crystal	space group	case	theory	remark	result
YSbS₃	P2₁/m, No. 11	Hᵢ	hybrid DFT (HSE06)	-	transition level above valence band (+1/-1) 1.09 eV; transition level below conduction band (+1/-1) 0.29 eV
Ba3LaIr2O9	P63/mmc	-	hybrid DFT (HSE06)	-	theoretical band gap 0.68 eV
K2AgSb3O9	Pn-3	Ba on K's site, in the growth that favours it most	r²SCAN with HSE06 band edges	further charges may be stable	formation energy with Fermi level at valence band top (charge +1) -0.56 eV
Pd₅AuSn₃	P6₃/mcm, No. 193	recoil-free γ-ray resonance absorption by gold-197	DFT (r2SCAN)	-	quadrupole splitting (Au) -1.41 mm/s; field gradient Vzz (Au) -13.3 ×10²¹ V/m²; field gradient's asymmetry (Au) 0.00
Zn2SnSiAs4	I-4	-	DFT (r2SCAN)	-	hole polaron mass 0.37 m_e
amorphous Hf2Si2O5N2	-	Ru on Hf's site	hybrid DFT (HSE06)	this method failed its lab check in oxides; a learned potential made the glass	standard deviation over sites of the transition level above valence band (+1/0) 0.27 eV; standard deviation over sites of the transition level above valence band (0/-1) 0.23 eV; standard deviation over sites of the transition level above valence band (-1/-2) 0.18 eV
amorphous ErNbO₄/Si₃Ge	-	-	DFT (r2SCAN)	a learned potential made the glass; this method failed its lab check	insulator density 6.290 g/cm³; insulator's optical permittivity 4.045
WMoMn₂P₄	P6̄m2, No. 187	-	r²SCAN + spin-orbit coupling	-	magnetic anisotropy constant 2.77 MJ/m³; magnetic anisotropy energy 0.97 meV per magnetic atom
LuTa6Cl18	R-3	-	r²SCAN+rVV10	-	energy above hull 0.0 meV/atom; cohesive energy 4.90 eV/atom; density 5.15 g/cm³; formation energy with spin-orbit coupling -1.764 eV/atom
PbS (100) contacted by CrO₂ (110)	-	-	r²SCAN+rVV10 with HSE06 band edges	this method failed a lab check: a barrier's change between two metals on one substrate	electron barrier 0.42 eV
CsUS₂	R3̄m, No. 166	-	r²SCAN+rVV10	-	volume 29.9 Å³/atom
SrHgPb	P6₃mc, No. 186	-	DFT (r2SCAN)	-	field gradient Vzz (Hg) 13.2 ×10²¹ V/m²; field gradient's asymmetry (Hg) 0.00